First-principles data

Task: estimate the rev-vdW-DF2 result for the surface reaction BH3(ads) + Cl(ads) → BH2(ads) + HCl(ads) on Mo(110) bearing 5.3 preadsorbed Cl per nm² (surface cell area 1.12 nm²) (remark: this method missed its lab check on clean surfaces' barriers; the layer rearranges into a higher form than its reference, and a lower one may exist; an adsorbed state may be short-lived).
Answer: reverse activation energy relative to the separately adsorbed products 0.44 eV

Q: What does RPBE//rev-vdW-DF2 give for Si₂Cl₆(ads) → SiCl₂SiCl₃(ads) + Cl(ads) on MoSi₂(112) (tetragonal, Si termination, O precoverage 9.7 nm⁻²) (cell cross-section 1.24 nm^2) (remark: the surface itself rearranges; the layer rearranges into a lower form than its reference; the layer has a lower arrangement that the search missed; counts from the reactant's rearranged layer; the search may have missed a lower arrangement of the layer; may include a further rebuilding of the surface; the barrier may be too low, as DFT didn't follow the whole path)?
A: The reverse activation energy relative to the separately adsorbed products is 2.00 eV.

Task: estimate the rev-vdW-DF2 result for the reaction CuCl* → Cu* + Cl* on Al-terminated θ-CuAl2(001) precovered with 6.8 CH3 per nm² (surface cell area 1.46 nm²) (remark: this method missed its lab check on clean surfaces' barriers; the surface itself rearranges; the layer rearranges into a higher form than its reference, and a lower one may exist; an adsorbed atom has sunk below the surface; the saddle has no imaginary mode on a rigid slab).
Answer: reverse activation energy relative to the separately adsorbed products 0.95 eV

Task: estimate the RPBE//rev-vdW-DF2 result for the formation of 2 H* from surface-bound H2 on the (0001) facet of Ru with C2H5 already adsorbed at an areal density of 3.9 nm⁻² (surface cell area 1.02 nm²).
Answer: reverse activation energy relative to the separately adsorbed products 0.84 eV, E_TS − E(gas-phase reactant) 0.01 eV and transition-state destabilization relative to the clean surface, both energies referenced to the gas (positive = less stable) 0.26 eV